Computed values

r²SCAN predicts that SnGeSi6 in I-4 (1/1 superlattice) has a calculated bandgap of 0.7 eV.

mTASK predicts that K6OS2 in P-3m1 has a calculated bandgap of 6.1 eV.

HISS gives an ultrathin sheet of VSe2H (two monolayers stacked with a 180° twist, selenium above selenium) a calculated bandgap of 2.1 eV.

PBEsol gives BeCu2SiS4 in Amm2 a calculated bandgap of 0.1 eV.

r2SCAN50 gives GeIBr in P-3m1 (2/2 superlattice) a calculated bandgap of 4.9 eV.

HSEsol gives an ultrathin sheet of tantalum diselenide (TaSe2) a calculated bandgap of 0.0 eV.

PBEsol gives Cd4MgHgSe4Te2 in Pmm2 (1/1 superlattice) a calculated bandgap of 0.3 eV.

DSH predicts that Mg2SnSiN4 in Pm (2/2 superlattice) has a calculated bandgap of 2.9 eV.

DD-RSH-CAM predicts that BaSrGaNbO6 in F-43m (1 + 1 superlattice) has a calculated bandgap of 6.0 eV.

HSE06 gives TiCrMo2C2N2 in P-3m1 (2/2 superlattice) a calculated bandgap of 0.0 eV.

Experiment gives InN (F-43m) a band gap of 0.61 eV (zincblende, direct). B1WC gives InN in F-43m a calculated bandgap of 0.6 eV.

r²SCAN gives In4HgSeTeS in P2/m (3/3 superlattice) a calculated bandgap of 0.0 eV.